α-cristobalite SiO2(101) with 4.9 single silanols per nm², surface O atom (bonded to Si, and to Al of the adsorbate; 0.3 Å below the adsorbate-free surface's top heavy atom) beside the adsorbed product of the step O-SiMe3* + AlMe3 → O-AlMe2* + SiMe4 (earlier: SiMe3(NMe2) binds at O-H and loses NMe2 as HNMe2), coverage 0.61 per nm² / r2SCAN+rVV10 (remark: the product may have lower forms) / bonded O–Si distance 1.59 angstrom / O–Al bond length to the adsorbate 1.75 angstrom